Relaxed structures from a DFT study of Ti at the Σ5 (310)[001] symmetric tilt grain boundary in bcc W

They can include metastable forms and reference structures, such as a clean host or a free molecule. Learned potentials proposed many of the starting structures, and made any amorphous part.

A bicrystal and its third vector (TiW129), relaxed in r2SCAN:
130
Lattice="7.9225 5.0106 0 -7.9225 5.0106 0.0036 -0.0061 0.0095 26.6755" pbc="T T T"
W -0.001 4.467 -0.001
W 3.168 4.468 0
W 0.376 1.502 1.23
W -4.377 6.511 1.232
W -1.208 6.512 1.229
W 1.96 6.512 1.23
W 5.129 6.513 1.23
W -1.284 3.508 2.149
W 5.054 3.508 2.146
W -4.453 3.508 2.15
W 1.885 3.508 2.151
W 0.301 8.519 2.151
W -6.029 5.495 3.167
W -2.86 5.495 3.165
W 0.309 5.495 3.163
W 3.478 5.495 3.165
W 6.646 5.495 3.165
W -2.858 2.507 4.177
W 0.31 2.508 4.179
W 3.48 2.507 4.176
W -1.273 7.518 4.178
W 1.896 7.518 4.178
W -4.447 4.507 5.166
W -1.277 4.505 5.164
W 1.892 4.507 5.169
W 5.06 4.506 5.163
W 0.306 9.517 5.169
W -1.275 1.497 6.165
W 1.894 1.497 6.161
W -2.86 6.509 6.164
W 0.309 6.507 6.162
W 3.479 6.508 6.165
W -2.859 3.506 7.175
W 0.31 3.505 7.181
W 3.48 3.503 7.173
W -1.274 8.516 7.176
W 1.894 8.517 7.179
W 0.302 0.496 8.181
W -4.449 5.51 8.171
W -1.278 5.508 8.165
W 1.895 5.505 8.179
W 5.061 5.508 8.175
W -1.274 2.5 9.165
W 1.895 2.494 9.161
W -2.855 7.514 9.18
W 0.317 7.508 9.158
W 3.483 7.512 9.164
W -6.025 4.524 10.178
W -2.863 4.517 10.172
W 0.298 4.527 10.177
W 3.474 4.52 10.165
W 6.65 4.518 10.177
W 0.297 1.501 11.193
W -4.459 6.502 11.192
W -1.271 6.489 11.167
W 1.89 6.508 11.186
W 5.053 6.495 11.195
W -4.376 3.499 12.109
W -1.213 3.506 12.113
W 1.971 3.509 12.105
Ti 5.164 3.471 12.146
W 0.384 8.511 12.111
W -3.188 5.545 13.332
W -6.349 5.551 13.344
W -0.02 5.563 13.337
W 3.163 5.556 13.335
W 6.332 5.564 13.369
W -5.144 3.517 14.568
W -1.978 3.519 14.567
W 1.183 3.521 14.558
W 4.348 3.533 14.573
W -0.392 8.536 14.564
W -0.319 1.514 15.481
W -5.074 6.526 15.484
W -1.906 6.531 15.474
W 1.268 6.525 15.486
W 4.439 6.53 15.489
W -6.66 4.54 16.501
W -3.493 4.541 16.5
W -0.323 4.54 16.498
W 2.85 4.536 16.492
W 6.017 4.538 16.501
W -1.911 2.518 17.515
W 1.259 2.518 17.512
W -3.494 7.526 17.513
W -0.327 7.526 17.51
W 2.842 7.524 17.512
W -0.321 0.518 18.5
W -5.075 5.527 18.504
W -1.907 5.529 18.5
W 1.261 5.528 18.502
W 4.432 5.528 18.501
W -3.494 3.526 19.499
W -0.324 3.526 19.498
W 2.845 3.526 19.496
W -1.909 8.536 19.498
W 1.26 8.536 19.499
W -1.908 1.517 20.513
W 1.261 1.518 20.512
W -3.493 6.528 20.512
W -0.324 6.528 20.512
W 2.845 6.528 20.513
W -5.074 4.527 21.51
W -1.905 4.527 21.509
W 1.264 4.526 21.51
W 4.433 4.526 21.509
W -0.321 9.537 21.51
W -3.495 2.527 22.498
W -0.325 2.527 22.498
W 2.843 2.528 22.498
W -1.91 7.538 22.498
W 1.259 7.538 22.498
W -6.661 5.515 23.514
W -3.492 5.515 23.511
W -0.322 5.516 23.511
W 2.846 5.516 23.511
W 6.015 5.515 23.511
W -5.068 3.528 24.526
W -1.898 3.529 24.525
W 1.271 3.528 24.526
W 4.439 3.529 24.522
W -0.314 8.539 24.526
W -0.39 1.522 25.447
W -1.976 6.533 25.447
W 1.195 6.533 25.446
W 4.363 6.532 25.446
W -5.144 6.533 25.45
W -6.345 4.477 26.675
W -3.176 4.476 26.675
W 6.331 4.478 26.671

A bicrystal and its third vector (TiW51), relaxed in r2SCAN:
52
Lattice="6.338 0 -0.0022 -1.5845 5.0106 0.0052 -0.0091 0.0248 26.6659" pbc="T T T"
W 0.002 4.469 0.002
W 3.172 4.465 0.001
W 0.38 1.5 1.234
W 3.548 1.499 1.229
W 5.057 3.508 2.15
W 1.888 3.508 2.155
W 1.896 0.483 3.164
W 5.065 0.485 3.166
W 0.313 2.508 4.183
W 3.482 2.507 4.177
W -1.274 4.505 5.168
W 1.895 4.508 5.173
W 1.896 1.497 6.163
W 5.065 1.497 6.167
W 0.313 3.508 7.184
W 3.482 3.5 7.174
W 0.309 0.5 8.166
W 3.478 0.495 8.181
W 1.905 2.5 9.159
W 5.071 2.509 9.183
W 0.307 4.53 10.187
W 3.478 4.522 10.164
W 0.307 1.477 11.175
W 3.473 1.494 11.185
W 1.981 3.503 12.103
Ti 5.163 3.486 12.142
W 4.741 0.545 13.32
W 1.561 0.579 13.364
W 1.177 3.556 14.555
W 4.345 3.558 14.574
W 2.841 1.544 15.471
W -0.33 1.557 15.472
W -0.325 4.574 16.495
W 2.845 4.57 16.486
W 1.251 2.55 17.503
W 4.423 2.547 17.506
W 2.841 0.551 18.492
W 6.01 0.551 18.492
W -0.329 3.557 19.492
W 2.84 3.558 19.488
W 1.258 1.55 20.504
W 4.427 1.55 20.505
W 1.259 4.558 21.503
W 4.428 4.559 21.501
W -0.33 2.56 22.492
W 2.839 2.559 22.489
W 1.258 0.537 23.502
W 4.427 0.537 23.503
W 1.267 3.561 24.517
W 4.437 3.561 24.517
W -0.395 1.552 25.443
W 2.774 1.553 25.438
